Calculated properties

formula & theory & remark & energy change of the surface reaction, each species adsorbed on its own [eV] \\
\hline
the reaction CH3CNHCH2* → CH3CNHCH* + H* on Ir(111) & optB88-vdW//rev-vdW-DF2 & not checked against measurements & -0.14 \\
the reaction AlCl2* → AlCl* + Cl* on W(110) & r2SCAN+rVV10//rev-vdW-DF2 & this method puts whole depositions too far uphill; a pose with a barely broken bond is lower & -0.74 \\